Formula; Space group; Theory; Compression modulus [GPa]
orthorhombic Na₂Ru₂O₇; Ima2; r2SCAN; 128
K4Ta2Se9; P-1; r2SCAN; 13
triclinic ScCo₇Ga₁₆; P1; r2SCAN; 102
triclinic Na₃Ge₃TaSi₂O₁₄; P1; r2SCAN; 80
FeSn4; P4/mmm; r2SCAN; 60
tetragonal AcFe₉Si₄; I4/mcm; r2SCAN; 118
tetragonal Mn₄GeSb; P4mm; r2SCAN; 64
orthorhombic Ca₃Cu₂Ga₉; Immm; r2SCAN; 68
cubic Fe₂HfAl; Fm-3m; r2SCAN; 122
trigonal Sr₃Ag₅S₆; P31m; r2SCAN; 54
trigonal Rb₃V₅O₁₄; P31m; r2SCAN; 42
hexagonal Na₂Ni₃O₇; P6₃/m; r2SCAN+U; 99
monoclinic Be₃Al₂C₃; Cm; r2SCAN; 178
monoclinic Y₂GaVO₆; P2₁/c; r2SCAN; 201
trigonal SrCu₂SiSe₄; P3₁21; r2SCAN+rVV10; 57
monoclinic AlZr₃GeSiSe₃; Pm; r2SCAN; 111